First-principles data

TaMo7 in No. 65; DFT-r2SCAN; interband ε2 (0.5 eV): 29; interband ε2 (0.75 eV): 24; interband ε2 (1 eV): 26; interband ε2 (1.25 eV): 31; interband ε2 (1.5 eV): 33; interband ε2 (2 eV): 29